DFT results

crystal & space group & case & functional & remark & ε(+2/+1) − E$_{VBM}$ at ΔV/V = -1.5% (hydrostatic) [eV] & ε(+2/+1) − E$_{VBM}$ at ΔV/V = +1.5% (hydrostatic) [eV] & (+2/+1) charge transition level above the VBM at -2% biaxial strain in the (001) plane [eV] & (+2/+1) charge transition level above the VBM at +2% biaxial strain in the (001) plane [eV] & (+2/+1) charge transition level above the VBM at -1% strain under uniaxial stress along [100], most favorable defect orientation [eV] & (+2/+1) charge transition level above the VBM at +1% strain under uniaxial stress along [100], most favorable defect orientation [eV] \\
\hline
α-alumina & R-3c, #167 & niobium dopant on an aluminum site, ground-state configuration in each charge state & HSE06 & the supercell may bias an open shell's anisotropy; not checked against measurements & 3.568 & 3.579 & 3.518 & 3.404 & 3.546 & 3.528 \\